First-principles data

r2SCAN+rVV10 run on t-Hf₀.₅Zr₀.₅O₂:Sr (P42/nmc) with 3.12% Sr on the cation sublattice and 1.56% charge-compensating V_O on the O sublattice, in-plane lattice fixed to the polar phase's (001) plane at +1% biaxial strain, most stable orientation of this phase, one Zr₁₆Hf₁₅SrO₆₃ special quasirandom structure (remark: the tetragonal cell is distorted, and is tetragonal only on average) finished: mean q_B(Sr) = 1.60 e, mean q_B(Hf) = 2.72 e, mean q_B(Zr) = 2.69 e, mean q_B(O) = -1.36 e
r2SCAN+rVV10 run on tetragonal (P42/nmc) ZrO2 with Sr on 3.12% of the cation sites and compensating vacancies on 1.56% of the O sites, clamped to the polar phase's (001) plane at -3% biaxial strain, in its own lowest orientation, one quasi-random Zr31SrO63 cell finished: mean q_B(Sr) = 1.58 e, mean q_B(Zr) = 2.69 e, mean q_B(O) = -1.35 e